Computed values

According to r2SCAN+rVV10, KIBr [#139] has a volume of 39.1 Å³ per atom.
According to r2SCAN+U, Pb4CrSb3O13 [R3m] has a volume of 13.7 Å³ per atom.
According to r²SCAN, Ba₂BiScO₆ [#225] has a volume of 14.7 Å³ per atom.
According to r²SCAN, Sm₂CdGe₂ [#127] has a volume of 23.4 Å³ per atom.
According to r²SCAN, LiTlNpS₃ [#63] has a volume of 24.5 Å³ per atom.
At the r2SCAN+rVV10 level, La4Te2S3 [Cmce] shows a volume of 27.9 Å³ per atom.
According to r2SCAN+rVV10, CsMg4Sb2As [P4/mmm] has a volume of 29.7 Å³ per atom.
According to r²SCAN, K₂CdZn₂O₄ [#12] has a volume of 15.1 Å³ per atom.